First-principles data

We ran DFT (PBEsol) on a Cl substitutional on C (ClC) in Zr2InC MAX phase (space group P6_3/mmc) (1 out of 8) and found that its unit cell dimension a is 3.354 angstrom, its c lattice constant is 14.90 angstrom, its ⟨d⟩ from the doped site to its 6 NNs is 2.446 angstrom and its relative variation of the volume per atom is 1.200 %. When an As substitutional on N (AsN) (site 4 of 6) in In3GaAl2N6 (space group P3m1) (1 out of 18) is calculated with DFT (PBEsol), the unit cell dimension a is 3.366 angstrom, the c lattice constant is 16.55 angstrom, the ⟨d⟩ from the doped site to its 4 NNs is 2.424 angstrom and the relative variation of the volume per atom is 3.816 %. When B5NP4 (space group Cm) is calculated with DFT (PBEsol), the unit cell dimension a is 10.20 angstrom, the cell length b is 3.086 angstrom and the c lattice constant is 7.544 angstrom. We ran rev-vdW-DF2 on a Pb substitutional on Bi (PbBi) (site 2 of 2) in SnBi4Te7 (space group P-3m1) (doped with 25% lead) and found that its unit cell dimension a is 4.416 angstrom, its c lattice constant is 24.10 angstrom, its ⟨d⟩ from the doped site to its 6 NNs is 3.222 angstrom and its relative variation of the volume per atom is -1.133 %.